atom of aluminum replacing scandium at the coincidence interface joining the (111) face of Al3Sc to the (0001) face of ruthenium, most stable site, one antisite atom per 0.87 nm², matched at 3:13 surface cells, rotated by 16.1°, Ru strained by 2.7% and 2.7% | DFT-r2SCAN (remark: an idealized interface, with no sites tried inside the Ru) | d_min(Al-Ru) at the antisite atom 2.58 Å | d_min(Al-Al) from the antisite atom 2.83 Å | Bader charge of the Al antisite 1.29 e | volume of the Voronoi cell centred on the Al antisite atom 15.6 Å^3